Calculated properties

crystal & case & method & remark & result \\
\hline
(2×2)-O_fcc/Ir(111) at θ_O = 0.25 & C atom (bonded to 3 H and N; one of 8 alike) of intact adsorbed Sn(NMe2)4, coverage 0.98 × 10¹⁴ cm⁻² & RPBE ΔSCF on r2SCAN+rVV10 geometries & its lab check passed, but had no case like this; partly dissociated, with a bond stretched by over 18% & Fermi-referenced C 1s XPS binding energy calibrated to a single measured peak 284.32 eV \\
TiN(111), with a full layer of O in the places of the next N, and H on one O in three & C atom (in C8H27MoN4; bonded to 3 H and N; one of 8 alike) of reacted Mo(NMe2)4 (turned into C8H27MoN4 (with H3 from the slab, on O)), coverage 1.08 per nm² & r2SCAN ΔSCF on r2SCAN+rVV10 geometries & its lab check passed, but had no case like this; an idealized termination; other products may be lower; the hole is probably overscreened in this small cell & Fermi-referenced C 1s XPS binding energy calibrated to a single measured peak 286.34 eV \\
bare AlN(10-10) & C atom (in CH3Ga; bonded to 3 H and Ga) of reacted GaMe3 (split into CH3Ga (on Al and N) and 2 × CH3 (on Al)), coverage 1.08 per nm² & HSE06 ΔSCF on r2SCAN+rVV10 geometries & its lab check passed, but had no case like this; other products may be lower & binding energy Eb of the carbon 1s level with respect to the vacuum level of the surface without adsorbates (calibrated to one measured line) 289.52 eV \\
bare W(110) & C atom (bonded to 3 H and N; one of 2 alike) of intact adsorbed 1,3-dimethylimidazol-2-ylidene, coverage 0.88 per nm² & RPBE ΔSCF on r2SCAN+rVV10 geometries & its lab check passed, but had no case like this & Fermi-referenced C 1s XPS binding energy calibrated to a single measured peak 286.07 eV \\
(2×2)-O_hcp/Ru(0001) at θ_O = 0.25 & C atom (bonded to 3 F and C; one of 2 alike) of intact adsorbed hexafluoroacetylacetone (enol), coverage 0.99 × 10¹⁴ cm⁻² & RPBE ΔSCF on r2SCAN+rVV10 geometries & its lab check passed, but had no case like this & Fermi-referenced C 1s XPS binding energy calibrated to a single measured peak 291.01 eV \\
bare Cu(111) & C atom (in C8H8O2Ru; bonded to O and Ru, and to Cu of the surface; one of 2 alike) of reacted tricarbonyl(1,3-cyclohexadiene)ruthenium (split into C8H8O2Ru (on Cu) and CO (on Cu)), coverage 1.14 per nm² & RPBE ΔSCF on r2SCAN+rVV10 geometries & its lab check passed, but had no case like this; other products may be lower & Fermi-referenced C 1s XPS binding energy calibrated to a single measured peak 285.95 eV \\
hydroxylated monoclinic HfO2(001), with 7.6 bridging OH per nm² & C atom (in C5H7O2; bonded to 3 H and C; one of 2 alike) of reacted acetylacetone (enol) (split into C5H7O2 (on Hf) and H (on O)), coverage 0.95 per nm² & HSE06 ΔSCF on r2SCAN+rVV10 geometries & its lab check passed, but had no case like this; other products may be lower & binding energy Eb of the carbon 1s level with respect to the vacuum level of the surface without adsorbates (calibrated to one measured line) 289.93 eV \\
(0001) surface of β-Si3N4 with NH2 and NH coverages of 6.0 and 6.0 nm⁻² & C atom (in C2H5Zn; bonded to 3 H and C) of the adsorbed product of the step N-H* + ZnEt2 → N-ZnEt* + C2H6, coverage 0.67 × 10¹⁴ cm⁻² & r2SCAN ΔSCF on r2SCAN+rVV10 geometries & its lab check passed, but had no case like this; the product may have lower forms & binding energy Eb of the carbon 1s level with respect to the vacuum level of the surface without adsorbates (calibrated to one measured line) 288.75 eV \\
bare RuAl(110) & C atom (in CH3S; bonded to 3 H and S) of reacted MeSH (split into CH3S (on Ru) and H (on Ru)), coverage 1.00 per nm² & RPBE ΔSCF on r2SCAN+rVV10 geometries & its lab check passed, but had no case like this; other products may be lower & Fermi-referenced C 1s XPS binding energy calibrated to a single measured peak 284.43 eV \\
amorphous SiO2 with 4.1 Si-CH3 per nm² & surface C atom (bonded to 3 H, and to B of the adsorbate; 2.0 Å below the adsorbate-free surface's top heavy atom) beside reacted BF3 (split into CH3BF2 (with CH3 from the slab, with no bond to the surface) and F (on Si)), coverage 0.69 per nm² & HSE06 ΔSCF on r2SCAN+rVV10 geometries & its lab check passed, but had no case like this; one small patch, and a learned potential made the glass; other products may be lower & binding energy Eb of the carbon 1s level with respect to the vacuum level of the surface without adsorbates (calibrated to one measured line) 289.16 eV \\
H–Si(100)(2×1) with one Si–H bond per dimer atom & C atom (in C5H13O2Si; bonded to 3 H and C) of the adsorbed product of the step Si-H* + Si(nPr)(OMe)3 → Si-Si(nPr)(OMe)2* + MeOH, coverage 0.85 × 10¹⁴ cm⁻² & HSE06 ΔSCF on r2SCAN+rVV10 geometries & its lab check passed, but had no case like this; the product may have lower forms & binding energy Eb of the carbon 1s level with respect to the vacuum level of the surface without adsorbates (calibrated to one measured line) 289.62 eV \\
uncovered (0001) face of cobalt & C atom (bonded to H and 2 C, and to Co of the surface; C-C 1.43 to 1.44 Å, C-surface Co 2.39 Å) of intact adsorbed aniline, coverage 1.19 × 10¹⁴ cm⁻² & PBEsol ΔSCF on r2SCAN+rVV10 geometries & its lab check passed, but had no case like this & Fermi-referenced C 1s XPS binding energy calibrated to a single measured peak 284.84 eV \\
bare Mo(110) & C atom (in C2H6Ga; bonded to 3 H and Ga, and to Mo of the surface) of the adsorbed product of the step GaMe3 → GaMe2* + Me*, coverage 0.89 per nm² & RPBE ΔSCF on r2SCAN+rVV10 geometries & its lab check passed, but had no case like this; the product may have lower forms & Fermi-referenced C 1s XPS binding energy calibrated to a single measured peak 283.50 eV \\
clean amorphous InGaZnO4 & C atom (bonded to H and 2 C, and to Ga of the surface) of intact adsorbed MgCp2, coverage 0.86 × 10¹⁴ cm⁻² & HSE06 ΔSCF on r2SCAN+rVV10 geometries & its lab check passed, but had no case like this; one small patch, and a learned potential made the glass; partly dissociated, with a bond stretched by over 18%; at best metastable, as a reacted form is lower & binding energy Eb of the carbon 1s level with respect to the vacuum level of the surface without adsorbates (calibrated to one measured line) 289.45 eV \\
bare NiAl(110) surface & C atom (bonded to N and 2 C; 3.2 Å above the adsorbate-free surface's top heavy atom) of intact adsorbed benzotriazole, coverage 1.08 × 10¹⁴ cm⁻² & PBEsol ΔSCF on r2SCAN+rVV10 geometries & its lab check passed, but had no case like this & Fermi-referenced C 1s XPS binding energy calibrated to a single measured peak 286.02 eV \\
gaseous benzenethiol (PhSH) & C atom (bonded to H and 2 C; C-C 1.39 Å; the lower in binding energy of 2 such), isolated molecule & RPBE ΔSCF on r2SCAN+rVV10 geometries & - & C 1s binding energy (referenced to the vacuum level, calibrated to one measured line) 289.99 eV; ΔBE(C 1s) vs. gas-phase CH4 (reference C bonded to 4 H) -0.85 eV \\